First-principles data

AlGa3Sb2As2 in #38 was studied in mTASK, where its harmonic average of the effective mass of holes over crystal directions equals 0.163 m₀.
Within GGA-PBEsol, MgZnAg4Si2S8 in #38 (remark: doubtful) is found to have a harmonic average of the effective mass of holes over crystal directions of 1.045 m₀.
Na2MgSnSe4 in #82 was studied in MS1, where its harmonic average of the effective mass of holes over crystal directions equals 0.677 m₀.
MgS in #8 was studied in MS1, where its harmonic average of the effective mass of holes over crystal directions equals 0.838 m₀.
ZnCdSi2As4 in #82 was studied in LMBJ, where its harmonic average of the effective mass of holes over crystal directions equals 0.273 m₀.
Within GGA-PBEsol, Sr2ScBiO6 in #148 (remark: doubtful) is found to have a harmonic average of the effective mass of holes over crystal directions of 2.666 m₀.
Within rev-vdW-DF2, CuC4N3 in #46 (remark: doubtful) is found to have a harmonic average of the effective mass of holes over crystal directions of 1.484 m₀.
Within r2SCAN+D4+SOC, InGa2P2Sb in #8 is found to have a harmonic average of the effective mass of holes over crystal directions of 0.131 m₀.
Sr2MgBiP in #36 was studied in r²SCAN, where its harmonic average of the effective mass of holes over crystal directions equals 0.333 m₀, its arithmetic mean of the Voigt and Reuss shear moduli equals 24.46 GPa, its Hill-averaged Young's modulus equals 60.57 GPa, its mixing energy relative to Sr2MgBi2 and Sr2MgP2 in the Cmc21 structure equals 13.15 meV/atom, its Hill-averaged Poisson ratio equals 0.238 and its longitudinal wave speed cL in a polycrystal equals 3.906 km s⁻¹.
Ga2Al3As4Sb in #44 was studied in r²SCAN, where its harmonic average of the effective mass of holes over crystal directions equals 0.207 m₀.
MgCu2SiS2Se2 in #42 was studied in PBEsol+U, where its harmonic average of the effective mass of holes over crystal directions equals 0.468 m₀.
Within r2SCAN+D3(BJ), Al2GaS3 in #12 is found to have a harmonic average of the effective mass of holes over crystal directions of 1.786 m₀ and a mixing energy relative to GaS and AlS in the C2/m structure of -9.865 meV/atom.